{"formula": "ScCu2O4", "sg": "I41/a", "case": "neutral oxygen vacancy (V_O), supercell of 28 atoms", "xc": "PBEsol+DMFT", "max. long-lived d moment (PM state) [μ_B]": 0.599, "maximum short-time (τ = 0) d-shell moment [μ_B]": 0.903}